{"formula": "Ca2Zn7Al", "sg": "P-4m2", "case": "neutral Zn vacancy (site 3 of 5), 30-atom cell", "xc": "LDA", "DOS near E_F (about ±0.4 eV) [states/eV per atom]": 0.487}
{"formula": "Zr₂AuGe₂", "sg": "P4/mbm", "xc": "HSE06", "DOS near E_F (about ±0.4 eV) [states/eV per atom]": 0.314}
{"formula": "Na₂AgPbCl₆", "sg": "R3", "case": "Mg_Na (site 1 of 2), 1 in every 8 substituted", "xc": "r²SCAN+SOC", "DOS near E_F (about ±0.4 eV) [states/eV per atom]": 0.306}
{"formula": "MgZr2Al", "sg": "I4/mmm", "xc": "HSE06", "DOS near E_F (about ±0.4 eV) [states/eV per atom]": 0.683}